Calculated properties

As on Ga's site at the P core of the 90° Shockley partial in GaP [F-43m] (Burgers vector 1/6⟨112⟩, line along ⟨110⟩, glide plane (111), core structure: glide set, with the double-period reconstruction, one defect per 15.4 Å of line) was studied in DFT (r2SCAN), where its distance from As to its nearest atom (at the core, charge -2) equals 2.29 Å, its Löwdin charge of As (at the core, charge -2) equals 0.25 e, its distance of its best site from the core's centre (charge -2) equals 0.8 Å and its excess Voronoi volume of its best site in the clean core (charge -2) equals 4.0 %.